Simulation summary

[ωB97M-V//ωB97X-D3(BJ)] gas-phase dissociative ionization e⁻ + GaMe(NMe2)2 → Ga(NMe2)2⁺ + CH3 + 2 e⁻ (remark: not checked against measurements): 0 K thermochemical threshold energy = 9.51 eV
[CCSD(T)//ωB97X-D3(BJ)] gas-phase H⁺ formation via e⁻ + RuH → Ru + H⁺ + 2e⁻ (remark: not checked against measurements; an atom's spin-orbit lowering may be too small): 0 K thermochemical threshold energy = 16.23 eV